DFT results

LDA gives a nanosheet of InBiBr6 an IP of 6.95 eV.
HSE06 predicts that a nanosheet of PtZrS4 (uniaxial ε = +1.6% along the shortest lattice translation) has an IP of 6.65 eV.
PBE gives a nanosheet of ordered Sb2Se1.5Te1.25S0.25 (remark: doubtful) an IP of 4.46 eV.
PBEsol predicts that a nanosheet of PtSe2 (+4.8% in-plane biaxial strain) has an IP of 5.59 eV.